[ωB97X-D3(BJ)] insertion reaction WCl5 + GeH2 → W(GeH2Cl)Cl4 in the gas phase: reacting W-Cl bond length in reactant 1 = 2.30 angstrom, MBO of the reacting W–Cl bond in reactant 1 = 1.10, q_Hirshfeld(W) in the first reactant = 0.51 e